formula, system, functional, remark, enthalpy change from the free reactants at 298 K [kJ mol⁻¹]
the reactant complex of the gas-phase protolysis Ti(CH3)Cl3 + (CH3)2NNH2 → Ti(CH3N(CH3)NH)Cl3 + CH4, singlet, PBE0-D3(BJ)//ωB97X-D3(BJ), not checked against measurements, -63.4
product complex of the gas-phase silylation Cu(iPr-amd) + SiH2Cl2 → Cu(SiHCl2) + HiPr-amd, "singlet; HiPr-amd: N,N'-diisopropylacetamidine, iPr-amd: N,N'-diisopropylacetamidinate", ωB97M-V//ωB97X-D3(BJ), not checked against measurements, -187.7
association complex formed by WH(O)2Cl and AlH3 in the gas phase before they exchange ligands to yield WH2(O)2 and AlH2Cl, spin singlet, PBE0-D3(BJ)//ωB97X-D3(BJ), not checked against measurements, -120.1
"post-reactive complex for RuHCl(CO)3 + AlH3 → RuH2(CO)3 + AlH2Cl (ligand exchange, gas phase)", spin singlet, PBE0-D3(BJ)//ωB97X-D3(BJ), not checked against measurements, -285.9
ligand-exchange intermediate for Ru(CH3)2Cl2(g) + Al(CH3)3(g) → Ru(CH3)3Cl(g) + Al(CH3)2Cl(g), "2S + 1 = 3, old and new bonds coexisting", PW6B95-D3(BJ)//ωB97X-D3(BJ), not checked against measurements, -87.8
ligand-exchange intermediate for NbI5(g) + BCl3(g) → NbClI4(g) + BCl2I(g), "singlet state, after bond formation but before bond cleavage", r²SCAN-D4//ωB97X-D3(BJ), not checked against measurements, 17.5
reactant complex of the gas-phase abstraction Ir(acac)3 + H → Ir(CH3C(O)CHC(CH2)O)(acac)2 + H2, doublet; acac: acetylacetonate, PW6B95-D3(BJ)//ωB97X-D3(BJ), not checked against measurements, -2.3
association complex formed by Hf(C2H5)2F2 and Zn(C2H5)2 in the gas phase before they exchange ligands to yield Hf(C2H5)3F and Zn(C2H5)F, spin singlet, PBE0-D3(BJ)//ωB97X-D3(BJ), not checked against measurements, -18.4